Within PBE+D3(BJ), a sheet of trigonal ZrSSe (P3m1) (3-layer slab) is found to have a cleaving energy of 0.46 J m-2.
Within PBEsol+D3(BJ)-ATM+SOC, a sheet of 3R-WS<sub>2</sub> (R3m) (2-layer slab) is found to have a cleaving energy of 0.74 J m-2.
A sheet of monoclinic SnPtS<sub>2</sub>Se<sub>2</sub> (P2/m) (1-layer-thick film) was studied in PET-OMat-S+D3(BJ) (machine-learned potential), where its cleaving energy equals 0.43 J m-2.
A sheet of ZnAl2S4 (R3m) (2 layers) was studied in MACE-MPA-0+D3(BJ) (machine-learned potential), where its cleaving energy equals 0.64 J m-2.